When a (0 0 1)-oriented C10H8CoN2S2 surface (space group C2/c) (H (out of CHS) termination above H, C, CS (out of CHS) and C, from the bulk band edges) is calculated with r2SCAN+rVV10, the conduction band minimum below the vacuum level is 3.35 eV.
We ran DFT (r2SCAN) on a (1 1 -1)-oriented Cu2HgSiSe3S surface (space group Cm) (half a layer of Hg termination above S, from the bulk band edges) and found that its conduction band minimum below the vacuum level is 4.53 eV.